DFT results

Q: What does r²SCAN+rVV10 give for the F-43m BeS(110)/Fm-3m KI(110) interface, coincidence cell 3?
A: The work of separation W_sep is 0.452 J m-2, the shortest film–substrate distance is 2.53 angstrom and the interfacial dipole is 1.28 eV.

Task: estimate the r²SCAN+rVV10 result for the R-3m Ti8C5(01-12)/F-43m InP(110) interface (remark: this method failed a lab check: work of separation).
Answer: work of separation W_sep 2.37 J m-2

Q: What does r²SCAN+rVV10 give for the Fm-3m LaMg3(111)/Fm-3m Ir(111) interface?
A: The work of separation W_sep is 4.04 J m-2, the shortest film–substrate distance is 2.61 angstrom and the V_CPD is -1.77 eV.

Task: estimate the r²SCAN+rVV10 result for the P4/nmm NaMgAs(001)/P-4m2 InGaSb2(001) [zincblende (100)] interface.
Answer: work of separation W_sep 0.606 J m-2, shortest film–substrate distance 2.58 angstrom and interfacial dipole -2.14 eV

Q: What does r²SCAN+rVV10 give for P63/m Si3N4(10-10) on I-42d CuGaSe2(110)?
A: The work of separation W_sep is 1.23 J m-2, the shortest film–substrate distance is 1.89 angstrom and the interfacial dipole is 0.114 eV.

Task: estimate the r²SCAN+rVV10 result for the R-3m RbLaSe2(0001)/R-3 SbI3(0001) interface.
Answer: work of separation W_sep 0.215 J m-2, shortest film–substrate distance 3.75 angstrom and interfacial dipole -1.92 eV

Q: What does r²SCAN+rVV10 give for the I4_1/a BaWO4(001)/I4_1/amd In2S3(001) interface?
A: The work of separation W_sep is 0.665 J m-2, the shortest film–substrate distance is 2.29 angstrom and the interfacial dipole is -0.911 eV.

Task: estimate the r²SCAN+rVV10 result for the Cmcm HfGe2(021)/Fm-3m Au(111) interface.
Answer: work of separation W_sep 2.02 J m-2, shortest film–substrate distance 2.47 angstrom and V_CPD -0.472 eV

Task: estimate the r²SCAN+rVV10 result for Fm-3m VN(100) on Pm-3m PaIr3(100).
Answer: work of separation W_sep 3.51 J m-2, shortest film–substrate distance 2.07 angstrom and V_CPD -1.29 eV

Task: estimate the r²SCAN+rVV10 result for Im-3m Na(110) on Fm-3m YSe(100).
Answer: work of separation W_sep 0.488 J m-2, shortest film–substrate distance 2.92 angstrom and V_CPD 0.240 eV

Task: estimate the r²SCAN+rVV10 result for the Im-3m Mo(110)/I4/mcm Ta2Ni(110) interface.
Answer: work of separation W_sep 5.33 J m-2, shortest film–substrate distance 2.52 angstrom and V_CPD 0.782 eV

Q: What does r²SCAN+rVV10 give for Im-3m Nb(110) on Pnma TaVO5(100) (remark: this method failed a lab check: work of separation)?
A: The work of separation W_sep is 2.46 J m-2.

Task: estimate the r²SCAN+rVV10 result for P63/mmc Ti2AlN(0001) on R-3m CuGaO2(01-12) (remark: this method failed a lab check: work of separation).
Answer: work of separation W_sep 3.60 J m-2

Task: estimate the r²SCAN+rVV10 result for the Fm-3m LiBr(100)/Pa-3 ZnSe2(100) interface.
Answer: work of separation W_sep 0.208 J m-2, shortest film–substrate distance 3.00 angstrom and interfacial dipole 0.0839 eV

Q: What does r²SCAN+rVV10 give for the F-43m GaSb(110)/Pnma Sr3SiO(100) interface?
A: The work of separation W_sep is 1.38 J m-2, the shortest film–substrate distance is 2.32 angstrom and the interfacial dipole is 2.24 eV.

Task: estimate the r²SCAN+rVV10 result for the P6_3/mmc Ti(0001)/C222_1 Y3TaO7(110) interface, coincidence cell 2 (remark: this method failed a lab check: work of separation).
Answer: work of separation W_sep 2.62 J m-2

Q: What does r²SCAN+rVV10 give for the Pm-3m FeNi3(100)/Pm-3m SrHg(100) interface?
A: The work of separation W_sep is 2.47 J m-2, the shortest film–substrate distance is 2.48 angstrom and the V_CPD is 0.883 eV.

Q: What does r²SCAN+rVV10 give for the P6_3/mmc Na3Sb(10-10)/P6_3mc ZnO(10-10) interface?
A: The work of separation W_sep is 0.920 J m-2, the shortest film–substrate distance is 2.30 angstrom and the interfacial dipole is -1.84 eV.

Q: What does r²SCAN+rVV10 give for Pm-3m Ca3SnO(100) on Cmcm SnSe(010)?
A: The work of separation W_sep is 0.723 J m-2, the shortest film–substrate distance is 2.20 angstrom and the interfacial dipole is -1.68 eV.

Q: What does r²SCAN+rVV10 give for the Pnma PtSi(100)/Fm-3m TiN(100) interface?
A: The work of separation W_sep is 2.12 J m-2, the shortest film–substrate distance is 1.77 angstrom and the V_CPD is 2.25 eV.

Q: What does r²SCAN+rVV10 give for the P2_1/m ZrTe3(001)/P4/mmm FePt(001) interface?
A: The work of separation W_sep is 2.01 J m-2, the shortest film–substrate distance is 2.57 angstrom and the V_CPD is 0.377 eV.

Q: What does r²SCAN+rVV10 give for the F-43m CdSe(100)/P4/nmm PrOI(001) interface?
A: The work of separation W_sep is 0.201 J m-2, the shortest film–substrate distance is 3.40 angstrom and the interfacial dipole is 0.363 eV.

Q: What does r²SCAN+rVV10 give for the Fm-3m Ni(111)/I4/mmm In(101) interface?
A: The work of separation W_sep is 2.57 J m-2, the shortest film–substrate distance is 2.48 angstrom and the V_CPD is 0.878 eV.

Q: What does r²SCAN+rVV10 give for the Cmce Bi2TeO6(010)/I4/mmm SrO2(001) interface?
A: The work of separation W_sep is 0.777 J m-2, the shortest film–substrate distance is 2.38 angstrom and the interfacial dipole is 2.19 eV.

Q: What does r²SCAN+rVV10 give for the F-43m ZnS(111)A/P-3m1 Ho2O2Se(0001) interface?
A: The work of separation W_sep is 1.28 J m-2, the shortest film–substrate distance is 2.05 angstrom and the interfacial dipole is 0.517 eV.

Task: estimate the r²SCAN+rVV10 result for P63/mmc Zr3Al3C5(0001) on P4/mmm BaNb4O6(001).
Answer: work of separation W_sep 2.16 J m-2, shortest film–substrate distance 1.86 angstrom and V_CPD -0.376 eV

Task: estimate the r²SCAN+rVV10 result for the Im-3m V(110)/P4/mbm YB4(100) interface.
Answer: work of separation W_sep 3.46 J m-2, shortest film–substrate distance 2.14 angstrom and V_CPD 1.12 eV

Q: What does r²SCAN+rVV10 give for the P2_1/m ZrTe3(10-1)/Pnma Sb2S3(100) interface (remark: this method failed a lab check: work of separation)?
A: The work of separation W_sep is 0.392 J m-2.

Q: What does r²SCAN+rVV10 give for Pm-3m LaCd(100) on P4/nmm WO3(001) (remark: this method failed a lab check: work of separation)?
A: The work of separation W_sep is 4.11 J m-2.

Task: estimate the r²SCAN+rVV10 result for the Fm-3m GeTe(110)/I-42d CuGaS2(110) interface.
Answer: work of separation W_sep 0.434 J m-2, shortest film–substrate distance 2.44 angstrom and interfacial dipole -0.473 eV

Q: What does r²SCAN+rVV10 give for the I-42d CuInTe2(001)/P4mm BaTiO3(100) interface?
A: The work of separation W_sep is 0.351 J m-2, the shortest film–substrate distance is 2.14 angstrom and the interfacial dipole is 2.72 eV.

Task: estimate the r²SCAN+rVV10 result for the Fd-3m LaRu2(110)/F-43m GaSb(110) interface (remark: this method failed a lab check: work of separation).
Answer: work of separation W_sep 2.32 J m-2